DFT results

We ran r2SCAN meta-GGA on the (110) surface of NaBa2O6I (Fm-3m) (8.8 Å film) and found that its E_surf is 0.91 J/m².

When Cs2MgCdSbAs (I212121) is calculated with r2SCAN meta-GGA, the vt (polycrystal) is 1.624 km/s and the Debye temperature ΘD from the average sound velocity is 164.8 K.

We ran DFT (PBEsol) on a V_{Sr}[0] center in SrBiAsO5 (#2) (calculated in a cell of 32 atoms) and found that its total spin moment per cell is 0.000 μB and its largest local magnetic moment (spin contribution) is 0.140 μB.

When the (100) surface of YFeGe (I4/mmm) (4.0 Å film) is calculated with PBEsol+SOC, the net magnetization is 0.56 μB/atom.